According to HSE06 on r²SCAN geometries, an O atom (bonded to 3 In; 2.48 Å from the defect) at interstitial H (charge -1; as H on metal; nearest metals Zn at 1.6 Å, Zn at 1.9 Å, In at 2.5 Å, Zn at 2.7 Å and In at 2.8 Å) in a-InGaZnO4 obtained at a quenching rate of 3 K ps⁻¹ (remark: such values missed their lab check; a learned potential made the glass; usually not the lowest form at this charge; includes a lasting rearrangement of the glass) has a ¹⁷O NMR quadrupolar coupling parameter C_Q of 5.35 MHz.